Task: estimate the r2SCAN+rVV10 result for Ni (111)/Bi$_2$Te$_3$ (0001) (remark: this method failed a lab check: work of separation).
Answer: ideal work of separation 1.43 J/m2